Computed values

- FeCo3S8 [R-3, #148]: DFT-r2SCAN second-order elastic constant C15 -12.5 GPa
- Zn3Sm [Pnma, #62]: DFT-r2SCAN second-order elastic constant C11 98.4 GPa, second-order elastic constant C12 58.2 GPa, second-order elastic constant C13 58.1 GPa, second-order elastic constant C22 142 GPa, second-order elastic constant C23 40.8 GPa, second-order elastic constant C33 127 GPa
- CdAlCl4 [P-1]: r2SCAN+rVV10 second-order elastic constant C24 -0.4 GPa, second-order elastic constant C25 1.6 GPa, second-order elastic constant C26 0.0 GPa, second-order elastic constant C34 -0.2 GPa, second-order elastic constant C35 -0.6 GPa, second-order elastic constant C36 -0.1 GPa
- NiSiAsP2 [Cm]: DFT-r2SCAN second-order elastic constant C11 259 GPa, second-order elastic constant C12 47.5 GPa, second-order elastic constant C13 81.1 GPa, second-order elastic constant C22 211 GPa, second-order elastic constant C23 61.1 GPa, second-order elastic constant C33 186 GPa
- In4PdIrBa2 [Amm2, #38]: DFT-r2SCAN second-order elastic constant C44 23.3 GPa, second-order elastic constant C55 25.2 GPa, second-order elastic constant C66 45.8 GPa
- Au3Tm [Pmmn, #59]: DFT-r2SCAN second-order elastic constant C11 184 GPa, second-order elastic constant C12 92.7 GPa, second-order elastic constant C13 92.8 GPa, second-order elastic constant C22 141 GPa, second-order elastic constant C23 110 GPa, second-order elastic constant C33 203 GPa
- KI2 [C2/m]: r2SCAN+rVV10 second-order elastic constant C11 32.9 GPa, second-order elastic constant C12 3.7 GPa, second-order elastic constant C13 5.0 GPa, second-order elastic constant C22 17.4 GPa, second-order elastic constant C23 9.0 GPa, second-order elastic constant C33 14.5 GPa
- InNi9La2 [Cmmm, #65]: DFT-r2SCAN second-order elastic constant C11 199 GPa, second-order elastic constant C12 104 GPa, second-order elastic constant C13 98.7 GPa, second-order elastic constant C22 210 GPa, second-order elastic constant C23 80.2 GPa, second-order elastic constant C33 243 GPa